Simulation summary

Crystal	Space group	System	Method	Remark	Result	lab value
O4SrTe	Pbcn, No. 60	-	r2SCANh	-	calculated E_g (direct) 4.22 eV; calculated E_gap with SO coupling 4.21 eV; volumetric mass density 5.05 g/cm^3; energy above the lowest-energy combination of other phases -112 meV atom⁻¹	-
1T-TiSe2	P-3m1	-	DFT-r2SCAN	-	hyperbolic bandwidth 0.09 eV; C*_ab 17; lightness L* 66; a* value 15; CIELAB yellow-blue coordinate b* 8; minimum principal-axis plasma energy ħω_p,min 0.85 eV	-
GaN2Ti3	P6_3/mmc, No. 194	-	r2SCAN, quasi-harmonic to first order	-	direction-averaged linear expansion coefficient α_L(300 K) computed with the r2SCAN functional 7.97 10⁻⁶/K; mean linear CTE (300–1000 K, r2SCAN) 9.3 10⁻⁶/K; mode-averaged Grüneisen parameter at 300 K calculated with the r²SCAN functional 1.62; r2SCAN thermal pressure coefficient at 300 K 4.56 MPa/K	-
MnPt5	Cmmm, No. 65	-	r2SCAN+DMFT at 600 K with a fixed double counting, paramagnetic, with an assumed rate for phonons	with mostly assumed scattering	electrical resistivity at 600 K from dynamical mean-field theory 34 μΩ·cm; thermopower at 600 K from DMFT -0.7 uV/K	-
Na3SbO4	P2/c	-	DFT-HSE06	-	calculated E_g (direct) 4.15 eV	-
Li2Er2B2TeO10	P21/c	-	r2SCAN with the gap of HSE06, with independent particles	-	film extinction coefficient at 193 nm 0.19; real part of the film's complex refractive index at 193 nm 2.05	-
CuLaNi4	P-6m2, No. 187	-	DFT-r2SCAN	-	ΔH_f -0.22 eV/atom	CuLaNi4 (P6/mmm): formation enthalpy -34.2 kcal/mol (298 K, aluminum solution calorimetry)
GeNa4O4	P-1, No. 2	-	DFT-r2SCAN	-	ΔH_f -1.87 eV/atom	-
Ba2PdSn3	Fmmm, No. 69	-	DFT-r2SCAN	-	volumetric mass density 6.15 g/cm^3; energy above the lowest-energy combination of other phases 24 meV atom⁻¹; atomisation energy per atom 3.75 eV/atom; DOS at E_F 0.54 per eV per atom	-
famatinite-type InGa3P4	I-42m	-	a fit to the RPA's screening (on r2SCAN's bands)	-	range-separation parameter μ 1.23 Å⁻¹	-
BGaMgO4	Pnma, No. 62	-	r2SCAN's bands fitted to HSE06's (with spin-orbit coupling)	-	HSE06+SOC band gap of the bands used 5.29 eV	-
Hf4TiC5	I4/m	(001) surface	DFT-r2SCAN	-	vacuum work function 4.21 eV	-
CrKO2	R-3m, No. 166	-	r2SCAN+U with the gap of HSE06, with independent particles	-	film extinction coefficient at 193 nm 0.52; real part of the film's complex refractive index at 193 nm 2.66	-
BaGePd3	Imma, No. 74	-	DFT-r2SCAN	-	mean atomic volume 21.8 Å^3/atom	-
AgAlTe4Zn2	I-42m, No. 121	-	DFT-HSE06	-	calculated E_g (direct) 2.01 eV	-
full-Heusler AlAu2Sc	-	-	DFT-PBEsol	-	incompressibility 132 GPa	-
MgSnP2	I-42d	-	AMSET without the carriers' screening of phonons (r2SCAN's bands fitted to HSE06's, with spin-orbit coupling)	-	Fröhlich scattering fraction for holes in the impurity-free crystal at 900 K 86 %; p-type power factor anisotropy at 900 K (AMSET, best-axis peak over worst-axis value at the same doping) 1.1; maximum p-type power factor along the best axis at 900 K from AMSET 31.4 μW/(cm K²); electrical conductivity σ computed with AMSET for 10¹⁹ cm⁻³ hole doping at 900 K 20 S/cm; AMSET carrier mobility at a p-type doping level of 10¹⁹ cm⁻³ and T = 900 K 13 cm²/Vs	-
Cu3Mg2Zn	P6_3/mmc, No. 194	-	DFT-r2SCAN	-	smallest principal value of the phonon-limited resistivity tensor at 300 K 7.03 μΩ·cm	-
Ca3Ge4Ir4	I-43m, No. 217	-	DFT-r2SCAN	-	incompressibility 132 GPa	-
ILi	P6_3mc, No. 186	-	r2SCAN+rVV10	-	volumetric mass density 3.46 g/cm^3; energy above the lowest-energy combination of other phases -937 meV atom⁻¹; atomisation energy per atom 2.90 eV/atom	ILi (Fm-3m): density 4.06 g/cm³ (298 K), cohesive energy 130 kcal/mol (heat of vaporization)
Ca3Hg	Pnma, No. 62	-	DFT-r2SCAN	-	volumetric mass density 3.79 g/cm^3; energy above the lowest-energy combination of other phases -11 meV atom⁻¹; atomisation energy per atom 2.03 eV/atom; DOS at E_F 0.48 per eV per atom	-
Sr2MnHfO6	I4/m	-	r2SCAN+U	without scattering by spins	BTE-calculated LTC along the a axis at 300 K using r2SCAN+U 3.90 W m-1 K-1; b-axis κ_L at 300 K from the phonon BTE with r2SCAN+U 3.90 W m-1 K-1; κ_L along c at 300 K (r2SCAN+U, phonon BTE) 4.41 W m-1 K-1; phonon thermal conductivity κ_ph in the direction where it is highest, from the Boltzmann equation with r2SCAN+U at 300 K 4.41 W m-1 K-1; directionally averaged isotopically pure lattice thermal conductivity κ_lat at 300 K from the Boltzmann transport equation with r²SCAN+U 4.08 W m-1 K-1	-
RbAgO2	Cmcm	temperature: 300, carriers: electrons, doping: 19	AMSET in r2SCAN	-	AMSET-calculated electron mobility μ_e at 300 K 3 cm²/Vs; thermoelectric power from AMSET for 10¹⁹ electrons/cm³ at 300 K -435 uV/K; maximum n-type power factor at 300 K (AMSET) 8.2 μW/(cm K²)	-
Ag6F12Tc	R-3, No. 148	-	DFT-r2SCAN	-	magnetic moment per atom 0.05 μB per atom	-
Gd2ZrO5	P21/c	-	DFT-r2SCAN	-	incompressibility 159 GPa	-
AgMg2Sc2	I4/mmm, No. 139	-	DFT-r2SCAN	-	volumetric mass density 3.73 g/cm^3; energy above the lowest-energy combination of other phases 17 meV atom⁻¹; atomisation energy per atom 2.99 eV/atom; DOS at E_F 0.68 per eV per atom	-
Co3Mn2Si	Cmmm, No. 65	(010)-oriented surface	DFT-r2SCAN	-	vacuum work function 4.72 eV	-
AsMg2P3Si2	C2, No. 5	-	DFT-r2SCAN	-	volumetric mass density 2.64 g/cm^3; energy above the lowest-energy combination of other phases 3 meV atom⁻¹; atomisation energy per atom 3.72 eV/atom	-
Be3Pd2Rh	P-3m1, No. 164	-	DFT-r2SCAN	-	mean interband contribution to Im ε between 800 and 2500 nm 25.3; spectrally averaged (700–1350 nm) volume-normalised absorption of a small nanosphere in water 6.0 μm² per μm³; spectrally averaged (400–700 nm) volume-normalised absorption of a small nanosphere in water 15.9 μm² per μm³	-
Hf3Sc	P6_3/mmc, No. 194	-	DFT-r2SCAN	-	incompressibility 95 GPa	-
Ta12MoO33	C2	-	DFT-HSE06	-	calculated band-gap energy 3.81 eV	-
Ba3Mo2O7	I4/mmm, No. 139	-	DFT-HSE06	-	mean atomic volume 14.8 Å^3/atom	-